{"compound": "gaseous SbCl2(NEtMe)", "system": "name: dichloro(ethylmethylamido)antimony", "method": "ωB97M-V without VV10//ωB97X-D3(BJ)", "dipole moment [D]": 3.40}
{"compound": "Si-rich hydrogenated amorphous silicon nitride (a-SiN:H, 13 at.% H, Si52N56H16 supercell)", "system": "one N2 molecule, most stable location in one simulation box, center-to-nearest-atom distance in undisturbed glass: 2.39 Å, shortest contact: N···H 2.32 Å", "method": "r²SCAN+rVV10", "remark": "not checked against measurements; the glass is a bond-switching model; for the intact gas, which may also react with the glass", "solution energy (from the free gas, negative if bound) [eV]": -0.01, "zero-point correction to the solution energy [eV]": 0.04}
{"compound": "o-hafnia", "space_group": "Pca21, orthorhombic", "system": "N incorporated on the O sublattice (N_O), 4-fold Hf-coordinated O site, mean distance 2.18 Å, total magnetic moment 0 μB for q = +7 and 1 μB for q = +6", "method": "r²SCAN", "remark": "it has rearranged away from the named sites; one charge is never the lowest (negative U); an unsure charge correction; a lower structure may be missing; this method missed its lab check", "transition level above valence band (+7/+6) [eV]": 0.40, "transition level below conduction band (+7/+6) [eV]": 4.54}
{"compound": "anatase TiO2", "space_group": "I41/amd", "system": "Co on Ti's site, charge -1, spin 2, about Cs symmetry, nucleus: Co with 6 O at 1.88 to 2.09 Å, part of the defect and with the most spin", "method": "HSE", "net spin on the atom (in its Voronoi cell) [electrons]": 3.211, "net s spin on the atom (in its PAW sphere) [electrons]": 0.001, "net p spin on the atom (in its PAW sphere) [electrons]": 0.011, "net d spin on the atom (in its PAW sphere) [electrons]": 3.168}
{"compound": "a-GaZnO (Ga:Zn = 2:1)", "system": "O atom (neighbours Ga at 1.84 Å (which has 4 O), Ga at 1.87 Å (4 O), Zn at 2.06 Å (2 O); 3.32 Å from the defect) at an O vacancy (charge 0; the missing O was bonded to 2 Ga and 2 Zn; nearest metals Zn at 1.6 Å, Zn at 1.6 Å, Ga at 1.9 Å, Ga at 2.5 Å and Ga at 3.5 Å), 1 eV broadening, energies calibrated against the measured ZnO peak", "method": "r²SCAN with half a core hole", "remark": "such values missed their lab check; a learned potential made the glass", "onset of the O K-edge absorption (where the cross-section reaches 0.25 Mb) [eV]": 532.28, "centroid of the O K-edge absorption (over 528 to 548 eV) [eV]": 538.87, "peak energy of the O K-edge absorption (1st of 3 peaks) [eV]": 534.0, "peak energy of the O K-edge absorption (2nd of 3 peaks) [eV]": 538.3, "peak energy of the O K-edge absorption (3rd of 3 peaks) [eV]": 544.3}
{"compound": "VAl3 (vanadium trialuminide)", "space_group": "I4/mmm, tetragonal", "system": "D022 structure, shear on the (001) plane in the [010] direction, remaining stresses relaxed to zero", "method": "GGA-PBEsol", "true shear stress (at 21% shear strain) [GPa]": 16.8}
{"compound": "the aqueous cleavage of the Si-N bond of Si(OH)3-NH2 (a cluster model of silicon nitride) by H3PO4 with H3O⁺", "system": "3 further explicit waters, etchant at 1 mol/L, its parts already together, associative path", "method": "ωB97M-V/C-PCM//B3LYP-D4", "remark": "this method missed its lab check", "Gibbs energy of the reactant complex relative to the separated reactants (25 °C) [kJ/mol]": -26.8, "Gibbs energy of the first transition state relative to the separated reactants (Si-O forms, 25 °C) [kJ/mol]": -1.1, "Gibbs energy of the intermediate relative to the separated reactants (adduct, 25 °C) [kJ/mol]": -29.8, "Gibbs energy of the second transition state relative to the separated reactants (Si-N breaks and H transfer, 25 °C) [kJ/mol]": -12.2, "Gibbs energy of the product complex relative to the separated reactants (25 °C) [kJ/mol]": -93.3}
{"compound": "wurtzite AlN with Zn on 8.33% of the cation sites and Hf on 8.33% of the cation sites", "system": "(0001) film at +2% biaxial strain, one quasi-random Al40Zn4Hf4N48 cell, uniform polarization reversal through the layered hexagonal structure", "method": "HSE06 on r²SCAN+rVV10 geometries", "theoretical band gap (at the transition state) [eV]": 3.3}
{"compound": "trimethylsilylated α-cristobalite SiO2(101) (2.4 OSiMe3/nm², 2.4 OH/nm²)", "system": "O atom (in a molecule with no bond to the surface; bonded to P; accepting an H bond from O) of intact adsorbed BuPO3H2, at a coverage of 0.61/nm²", "method": "HSE06 ΔSCF on r²SCAN+rVV10 geometries", "remark": "not checked against measurements; one of several forms of this termination", "core-level O 1s binding-energy shift (relative to O bonded to P in gaseous BuPO3H2) [eV]": -0.92}
{"compound": "atomic H adsorbed on Co/Si-terminated CoSi(100) precovered with 4.3 PF3 per nm²", "system": "1.17 nm² of surface per periodic cell", "method": "rev-vdW-DF2", "shortest bond from adsorbate H to surface Co [Å]": 1.50}
{"compound": "Mg3CdTe4", "space_group": "P-43m, cubic", "system": "Be incorporated on the Cd sublattice (Be_Cd), alloy with an ordered atomic arrangement", "method": "r²SCAN+rVV10 with HSE06 band edges", "only stable charge [e]": 0.00}
{"compound": "freestanding (101)-oriented nonpolar Pbcn ZrO2 thin film with a thickness of 5 cation layers", "system": "indexed with a = 5.0 Å, b = 5.6 Å, c = 5.2 Å, no adsorbates", "method": "HSE06 on r²SCAN+rVV10 geometries", "remark": "not checked against measurements; the Pbcn crystal isn't quite a minimum; it may have no barrier to the lower form; only metastable; the k-mesh can miss a band edge", "electron affinity (from the bulk band edge, face with the higher vacuum level) [eV]": 1.08, "electron affinity (from the bulk band edge, face with the lower vacuum level) [eV]": 0.67}
{"compound": "V_O filled by one H in amorphous In-W-O, In:W = 14:1", "method": "HISS", "remark": "a learned potential made the glass; not checked against measurements; single trapped electrons weren't searched, and may be lower in hybrids; some of its traps are shallow in r2SCAN, and may ionise in a larger cell; leaves out sites that trap nothing; at some sites another trap is over 1 eV lower", "standard deviation over sites of the transition level (+1/-1) [eV]": 0.32, "standard deviation over sites of the transition level (+1/-1, after any downhill hop at each charge) [eV]": 0.28}
{"compound": "amorphous mixed oxide of indium, gallium and zinc in the atomic proportions 2:1:1", "system": "O atom (bonded to 2 In and 1 Ga; 3.22 Å from the defect) at an O vacancy with one H 2.9 Å away (charge -1; as H on metal; the missing O was bonded to 2 In, 1 Ga and 1 Zn; the metals nearest to the vacant site are Ga at 1.6 Å, In at 1.9 Å, Zn at 2.3 Å, In at 2.3 Å and Zn at 3.0 Å)", "method": "LAK on r²SCAN geometries", "remark": "such values missed their lab check; a learned potential made the glass; it may ionize in a larger cell; metals trap two of the electrons, and in HSE06 such forms are almost never as stable as charge +1", "quadrupole coupling C_Q of ¹⁷O [MHz]": 4.59}
{"compound": "RhSi (rhodium silicide)", "space_group": "Pnma, orthorhombic", "system": "I interstitial migration, in its stable configuration I displaces Si and occupies its site, along [010], where diffusion is fastest", "method": "PBEsol + harmonic transition-state theory on rescaled r²SCAN geometries and vibrations", "remark": "not checked against measurements; the lowest interstitial has a host atom off its site, which may take a high barrier to reach; the small cell strains the interstitial, raising its energy; the small cell strains the saddle, raising its energy; one saddle of the network is mostly a move of host atoms, with an assumed prefactor; a lower path may have been missed; most of the impurity would be trapped at vacancies, so a measured diffusivity would be lower", "log10 of the diffusivity in m²/s (100 °C)": -42.6, "log10 of the diffusivity in m²/s (400 °C)": -26.7, "log10 of the diffusivity in m²/s (800 °C)": -19.2, "activation energy of diffusion (Arrhenius slope at 400 °C) [eV]": 2.66, "log10 of the diffusion prefactor D0 in m²/s (400 °C)": -6.7}
{"compound": "unsupported (001) nanosheet comprising 6 cationic layers of orthorhombic Pca21-ZrO2", "system": "c as the polar axis, 1×2 supercell of area 53 Å², positive and negative faces capped with 2 OH⁻ and 2 H⁺ respectively, 1 Zr replaced by Ce in the cation layer nearest the negative face", "method": "LDA on r²SCAN+rVV10 geometries", "remark": "not checked against measurements; sensitive to the arrangement of H", "change on doping in the vacuum-level step (polarization's positive face minus polarization's negative face) [eV]": -0.57}